Computed values

| compound | symmetry | system | method | remark | result |
|---|---|---|---|---|---|
| monoclinic HfO2 | P21/c | As on O's site, charge +1, on the O site with 3 Hf at 2.04 to 2.14 Å, atom: Hf with 6 O at 2.08 to 2.23 Å and 1 As at 2.50 Å, 2.4 Å from the defect | PBEsol ΔSCF on r²SCAN geometries | such values missed their lab check, which had only other elements; the frozen core may make Hf's shifts 10 to 20% too large; less sure, as charge may have moved towards the hole | Hf 4f binding energy shift with respect to the pristine bulk -0.30 eV |
| monoclinic HfO2(001) slab supported on non-crystalline SiO2 | - | Hf atom (bonded to 6 O at 1.95 to 2.23 Å and 1 H at 2.43 Å; bonded to the added H; 1.1 Å into the monoclinic HfO2 from the interface) at interstitial H (charge -1; 0.8 Å into the amorphous SiO2 from the interface) in a stack | HSE06 ΔSCF | atoms' shifts narrowly missed their lab check; one small model of the interface; the frozen core made Hf's shifts 21% too large in test molecules | Hf 4f XPS peak shift on the binding-energy scale, measured from the mean position inside the defect-free monoclinic-phase HfO2 -0.71 eV |
| ordered Hf0.5Zr0.5O2 | Pc | point defect Y_Zr, polar orthorhombic phase, Hf and Zr in alternate (001) planes, charge -1, atom: Hf with 7 O at 2.04 to 2.28 Å, 3.7 Å from the defect | PBEsol ΔSCF on r²SCAN geometries | such values missed their lab check, which had only other elements; the frozen core may make Hf's shifts 10 to 20% too large | Hf 4f binding energy shift with respect to the pristine bulk -0.23 eV |
| TiN(001)/m-HfO2(010)/TiN(001) (+3.7 O/nm²) | - | Hf atom (bonded to 6 O at 1.98 to 2.29 Å; bonded to the added O; 3.0 Å into the monoclinic HfO2(010) from the electrode's outer plane) at interstitial O (2.0 Å into the monoclinic HfO2(010) from the electrode's outer plane) in a stack | r²SCAN ΔSCF | atoms' shifts narrowly missed their lab check; one small model of the interface; includes a wider rearrangement of the stack; the shift's zero is unsure by a few tenths of an eV; the frozen core made Hf's shifts 21% too large in test molecules | Hf 4f binding energy shift referenced to the average in defect-free monoclinic HfO2(010) at 3–5.5 Å from the metal -0.35 eV |
| HfO2 on Al2O3 (both amorphous) | - | Hf atom (bonded to 6 O at 1.93 to 2.79 Å; 2.5 Å from the defect's centre; 1.1 Å into the amorphous HfO2 from the interface) at an O vacancy (charge +2; 1.0 Å into the amorphous Al2O3 from the interface) in a stack | PBEsol ΔSCF on HSE06 geometries | atoms' shifts narrowly missed their lab check; one small model of the interface; includes a wider rearrangement of the stack; the frozen core made Hf's shifts 21% too large in test molecules | Hf 4f binding energy shift relative to the average inside the defect-free amorphous HfO2 0.39 eV; initial-state contribution to the Hf 4f core-level shift relative to the mean line position inside defect-free amorphous HfO2 0.22 eV; Hf 4f final-state shift, referenced to the mean peak position in the interior of the pristine amorphous HfO2 0.17 eV |